r²SCAN+rVV10 predicts that PtSi$_2$As$_2$ (P2$_1$/c) has a net magnetic moment μ of 0.00 μB per atom.